DFT results

Task: estimate the r2SCAN+U result for Li3Mn3Ti2O10 (P-1).
Answer: electron m* at 5° relative to [10−1] 8.3 m_e and conduction-band effective mass at 11° to the b direction 14 m_e

Q: What does DFT (r2SCAN) give for YPd4In3 (P4/mmm)?
A: The shear modulus is 37.0 GPa, the modulus of elasticity is 101 GPa, the Poisson ratio (ν) is 0.36, the mass density is 9.70 g/cc, the hydrostatic bulk modulus is 121 GPa and the A_U is 0.82.

Q: What does DFT (r2SCAN) give for Y2IrGeSi (C2/m)?
A: The shear modulus is 72.3 GPa, the modulus of elasticity is 178 GPa, the Poisson ratio (ν) is 0.23, the mass density is 7.82 g/cc, the hydrostatic bulk modulus is 110 GPa and the A_U is 0.14.

Task: estimate the DFT (r2SCAN) result for Ca2BiH (P4/nmm).
Answer: d_NN(Ca–H) 2.30 Å and d_NN(Bi–H) 3.19 Å

Task: estimate the DFT (r2SCAN) result for SrMgZn2F8 (Cmmm).
Answer: Pugh ratio (K/G) 2.85, longitudinal wave speed c_L 5.62 km s⁻¹, shear wave velocity 2.75 km s⁻¹, mean sound velocity v_m 3.09 km s⁻¹, Debye temperature T_D 391 K and minimum phonon thermal conductivity 1.1 W/(m K)

Q: What does r2SCAN+rVV10 give for MnNbS4 (C2/m)?
A: The V/N is 19.4 A^3/atom.

Q: What does DFT (r2SCAN) give for Mo2Cr (P-3m1)?
A: The EFG tensor eigenvalue V_zz for Mo is 0.40 ×10²¹ V/m², the Mo quadrupolar asymmetry parameter η_Q is 0.00, the magnitude of the Mo quadrupole coupling constant is 0.212 MHz, the highest nuclear quadrupole resonance frequency of molybdenum is 0.064 MHz, the EFG tensor eigenvalue V_zz for Cr is 0.22 ×10²¹ V/m² and the Cr quadrupolar asymmetry parameter η_Q is 0.00.

Q: What does DFT (r2SCAN) give for Mo2CuGa5 (Cmmm)?
A: The 450 nm reflectance is 50 %, the 550 nm reflectance is 51 %, the 633 nm reflectance is 50 % and the 650 nm reflectance is 49 %.

Task: estimate the r2SCAN+rVV10 result for PdS6Br2 (P-1).
Answer: formation energy -0.14 eV atom⁻¹

Task: estimate the DFT (r2SCAN) result for ScFe4Ga4Al4 (I4/mmm).
Answer: μ_Sc -0.18 Bohr magnetons, μ_Fe 2.07 Bohr magnetons and μ_Al -0.05 Bohr magnetons

Q: What does r2SCAN+rVV10 give for Na3Li2I3Br2 (I4/mmm)?
A: The V/N is 29.6 A^3/atom.

Task: estimate the DFT (r2SCAN) result for Mg3HfZr (P6_3mc).
Answer: Hf 5d PDOS at E_F (states/eV/Hf atom) 0.94 and Zr 4d PDOS at E_F (states/eV/Zr atom) 0.81

Task: estimate the DFT (r2SCAN) result for Cr2CoNi3 (P2/c).
Answer: EFG tensor eigenvalue V_zz for Co -4.10 ×10²¹ V/m², Co quadrupolar asymmetry parameter η_Q 0.51, magnitude of the Co quadrupole coupling constant 41.6 MHz and highest nuclear quadrupole resonance frequency of cobalt 8.68 MHz

Task: estimate the DFT (r2SCAN) result for Na6ZnF12 (R-3).
Answer: computed energy gap 0.00 eV

Q: What does r2SCAN+U give for Fe(SO4)2 (P1)?
A: The mean Fe Bader volume is 7.5 Å^3, the mean S Bader volume is 3.5 Å^3 and the mean O Bader volume is 15.6 Å^3.

Q: What does DFT (r2SCAN) give for CsHSi2O5 (Pnma)?
A: The elastic tensor component C44 is 10.8 GPa, the elastic tensor component C55 is 7.6 GPa and the elastic tensor component C66 is 21.8 GPa.

Q: What does DFT (r2SCAN) give for ScZrTi2As2 (I4mm)?
A: The formation energy is -1.11 eV atom⁻¹.

Q: What does r2SCAN+rVV10 shifted to the HSE06 gap give for TaMoS4 (Cmm2)?
A: The refractive index along the a axis at 589 nm is 3.31, the n_b(589 nm) is 2.42 and the index of refraction along c at a wavelength of 589 nm is 3.01.

Q: What does DFT (r2SCAN) give for Ba3YSb2O9 (P-3m1)?
A: The C_abs/V of a small sphere in water (400–700 nm) is 3.5 μm²/μm³ and the C_abs/V of a small sphere in water (700–1350 nm) is 6.6 μm²/μm³.

Task: estimate the r2SCAN+U result for GdVO3 (Pnma).
Answer: shear modulus 90.0 GPa, modulus of elasticity 234 GPa, Poisson ratio (ν) 0.30, mass density 7.38 g/cc, hydrostatic bulk modulus 194 GPa and A_U 0.14
In the lab, GdVO3 (Pnma) shows a density of 7.41 g/cm³ (perovskite, from unit-cell volume).

Q: What does DFT (r2SCAN) give for Y3Si2S8Br (C2/c)?
A: The mean Y Bader volume is 14.9 Å^3, the mean Si Bader volume is 5.3 Å^3, the mean S Bader volume is 27.4 Å^3 and the mean Br Bader volume is 35.5 Å^3.

Q: What does DFT (r2SCAN) give for CaRh2PdC (P4/mmm)?
A: The interband contribution to ε_2 at 3 eV is 14 and the interband contribution to ε_2 at 5 eV is 5.2.

Task: estimate the r2SCAN+U shifted to the HSE06 gap result for CoF3 (C222).
Answer: n_∞ 1.63, electronic part of the relative permittivity (ε_el) 2.66, index of refraction n for 589 nm light 1.68, zero-frequency electronic birefringence Δn(0) 0.048, birefringence Δn at 589 nm 0.055 and Abbe no. 19
When CoF3 (R-3c) is measured, the refractive index is 1.703 (at 589 nm, in the basal plane).

Q: What does r2SCAN shifted to the HSE06 gap give for Y5O4(SeO3)2Br3 (C2/m)?
A: The n_∞ is 1.96, the electronic part of the relative permittivity (ε_el) is 3.83, the index of refraction n for 589 nm light is 2.00, the zero-frequency electronic birefringence Δn(0) is 0.091, the birefringence Δn at 589 nm is 0.098 and the Abbe no. is 34.